{"formula": "aqueous cleavage of the Si-H bond of SiF3-H by OH⁻ with N(CH3)4⁺", "case": "3 extra explicit H2O, [preassociated etchant] = 1 M, associative mechanism", "xc": "ωB97M-V/SMD//B3LYP-D4", "remark": "this method missed its lab check", "electronic energy of the first intermediate relative to the separated reactants (adduct) [kJ/mol]": -148.8, "electronic energy of the second transition state relative to the separated reactants (Si-O forms) [kJ/mol]": -118.0, "electronic energy of the second intermediate relative to the separated reactants (adduct) [kJ/mol]": -124.9, "electronic energy of the third transition state relative to the separated reactants (Si-H breaks and 3 H transfers) [kJ/mol]": -47.0, "electronic energy of the product complex relative to the separated reactants [kJ/mol]": -215.5}
{"formula": "breaking of the silicon-silicon bond in SiF3-SiH2SiH3 (a molecular model of silicon) by the F⁻ ion in water", "case": "explicit solvation by 3 further H2O, 1 mol dm⁻³ etchant, by an associative mechanism", "xc": "ωB97M-V/SMD//B3LYP-D4", "remark": "this method missed its lab check", "electronic energy of the first intermediate relative to the separated reactants (adduct) [kJ/mol]": -97.9, "electronic energy of the second transition state relative to the separated reactants (Si-O forms) [kJ/mol]": -80.0, "electronic energy of the second intermediate relative to the separated reactants (adduct) [kJ/mol]": -92.9, "electronic energy of the third transition state relative to the separated reactants (Si-Si breaks) [kJ/mol]": -33.7, "electronic energy of the third intermediate relative to the separated reactants (with the bond broken and a new group on the center) [kJ/mol]": -44.3, "electronic energy of the fourth transition state relative to the separated reactants (2 H transfers) [kJ/mol]": -44.1}